Relaxed structures from a DFT study of the reaction Si2H6(g) → SiH3* + SiH3* (dissociative adsorption) at the two atoms of one dimer (bare Si and bare Si) on otherwise H-covered 3C-SiC(001)-2×1

They can include metastable forms and reference structures, such as a clean host or a free molecule. Learned potentials proposed many of the starting structures, and made any amorphous part.

A slab (C48H36Si66), relaxed in r2SCAN+rVV10 with the first 48 atoms held:
150
Lattice="12.311 0 0 0 12.311 0 0 0 25" pbc="T T F"
H 1.539 1.739 6
H 4.617 1.739 6
H 7.694 1.739 6
H 10.772 1.739 6
H 1.539 4.416 6
H 4.617 4.416 6
H 7.694 4.416 6
H 10.772 4.416 6
H 1.539 7.895 6
H 4.617 7.895 6
H 7.694 7.895 6
H 10.772 7.895 6
H 1.539 10.572 6
H 4.617 10.572 6
H 7.694 10.572 6
H 10.772 10.572 6
Si 1.539 1.21 7.393
Si 4.617 1.21 7.393
Si 7.694 1.21 7.393
Si 10.772 1.21 7.393
Si 1.539 4.946 7.393
Si 4.617 4.946 7.393
Si 7.694 4.946 7.393
Si 10.772 4.946 7.393
Si 1.539 7.365 7.393
Si 4.617 7.365 7.393
Si 7.694 7.365 7.393
Si 10.772 7.365 7.393
Si 1.539 11.101 7.393
Si 4.617 11.101 7.393
Si 7.694 11.101 7.393
Si 10.772 11.101 7.393
C 0 1.539 8.399
C 3.078 1.539 8.399
C 6.156 1.539 8.399
C 9.233 1.539 8.399
C 0 4.617 8.399
C 3.078 4.617 8.399
C 6.156 4.617 8.399
C 9.233 4.617 8.399
C 0 7.694 8.399
C 3.078 7.694 8.399
C 6.156 7.694 8.399
C 9.233 7.694 8.399
C 0 10.772 8.399
C 3.078 10.772 8.399
C 6.156 10.772 8.399
C 9.233 10.772 8.399
Si 3.09 0 9.526
Si 6.143 0 9.526
Si 9.245 0 9.525
Si 12.299 0 9.527
Si 3.091 3.078 9.456
Si 6.144 3.078 9.457
Si 9.245 3.077 9.455
Si 12.301 3.078 9.456
Si 3.091 6.156 9.528
Si 6.138 6.156 9.527
Si 9.241 6.156 9.527
Si 12.3 6.156 9.526
Si 3.091 9.233 9.457
Si 6.144 9.233 9.458
Si 9.245 9.234 9.456
Si 12.301 9.233 9.456
C 1.54 3.078 10.534
C 7.701 3.077 10.531
C 1.54 9.232 10.535
C 7.699 9.234 10.532
C 1.539 0 10.576
C 4.615 -0.001 10.626
C 7.695 0 10.573
C 10.771 0.001 10.628
C 4.615 3.078 10.587
C 10.772 3.078 10.585
C 1.539 6.155 10.576
C 4.614 6.156 10.631
C 7.69 6.156 10.575
C 10.77 6.156 10.628
C 4.616 9.232 10.589
C 10.773 9.234 10.586
Si 1.54 1.552 11.623
Si 7.692 1.552 11.619
Si 1.543 4.604 11.624
Si 7.654 4.606 11.624
Si 1.543 7.706 11.625
Si 7.654 7.706 11.626
Si 1.54 10.758 11.624
Si 7.691 10.759 11.62
Si 4.616 1.551 11.714
Si 10.772 1.552 11.717
Si 4.622 4.605 11.725
Si 10.778 4.604 11.711
Si 4.623 7.705 11.729
Si 10.778 7.708 11.712
Si 4.617 10.759 11.716
Si 10.772 10.76 11.717
C 0.019 1.545 12.76
C 3.058 1.546 12.761
C 6.175 1.54 12.753
C 9.212 1.548 12.761
C 0.02 4.607 12.755
C 3.056 4.612 12.766
C 6.173 4.605 12.756
C 9.221 4.604 12.764
C 0.019 7.702 12.758
C 3.056 7.698 12.767
C 6.175 7.702 12.764
C 9.221 7.711 12.763
C 0.019 10.765 12.761
C 3.058 10.765 12.761
C 6.175 10.768 12.758
C 9.212 10.768 12.757
Si 8.68 6.158 13.599
Si 0.349 0 13.789
Si 2.731 0 13.789
Si 6.5 0 13.784
Si 8.881 0.001 13.788
Si 0.349 3.078 13.802
Si 2.73 3.078 13.807
Si 6.478 3.081 13.794
Si 8.862 3.072 13.804
Si 0.347 6.153 13.778
Si 2.735 6.154 13.804
Si 0.35 9.233 13.804
Si 2.732 9.232 13.807
Si 6.485 9.227 13.802
Si 8.867 9.246 13.804
Si 6.338 6.146 13.992
H 3.437 0.001 15.096
H 5.795 0.003 15.092
H 9.592 0.002 15.093
H 11.95 0.001 15.095
H 3.437 3.073 15.113
H 5.765 3.068 15.096
H 9.601 3.089 15.097
H 11.937 3.083 15.103
H 9.631 6.134 15.104
H 11.915 6.146 15.07
H 3.408 6.153 15.126
H 3.442 9.236 15.112
H 5.789 9.236 15.115
H 9.611 9.244 15.092
H 11.942 9.228 15.105
H 8.16 7.508 16.472
Si 9.168 6.434 16.559
H 7.364 3.8 16.842
H 10.439 6.944 17.137
Si 8.45 4.464 17.592
H 9.618 3.567 17.759
H 7.965 4.893 18.93
